First-principles data

Task: estimate the PET-MAD-S 1.6 (machine-learned potential) result for the (001) surface of YRh2Zn4 in P42/mnm (10.3 Å film).
Answer: surface formation energy 1.43 J/m2

Task: estimate the rMS-RPBEl result for the (100) surface of gold (Au) in #12 (thickness t = 8.9 Å) (remark: doubtful: it includes the strain energy of another functional's geometry).
Answer: surface formation energy 0.87 J/m2
Measurements on Au (Fm-3m) find a mean surface energy of 1.4 J/m² (solid-vapor).

Task: estimate the PET-OMat-S (machine-learned potential) result for the (010) surface of V5MnRu6 in #65 (thickness t = 6.3 Å) (remark: not the ground state).
Answer: surface formation energy 2.46 J/m2

Task: estimate the MACE-MPA-0 (machine-learned potential) result for the (101) surface of Ni4Zn in #87 (thickness t = 8.9 Å).
Answer: surface formation energy 2.52 J/m2

Task: estimate the optB88-vdW result for the (001) surface of Ti2CrCN2 in #71 (thickness t = 13.3 Å) (remark: doubtful: it includes the strain energy of another functional's geometry).
Answer: surface formation energy 2.90 J/m2

Q: What does r2SCAN give for the (11-20) surface of Cu2Al3 in #164 (thickness t = 6.1 Å)?
A: The surface formation energy is 1.12 J/m2.

Q: What does rev-vdW-DF2 give for the (101) surface of HfCuGe2 in #129 (thickness t = 10.4 Å) (remark: doubtful: it includes the strain energy of another functional's geometry)?
A: The surface formation energy is 1.72 J/m2.

Q: What does HSE06 give for the (010) surface of Pt3S2Se2Te2 in Cm (3.8 Å film) (remark: doubtful: it includes the strain energy of another functional's geometry)?
A: The surface formation energy is 0.30 J/m2.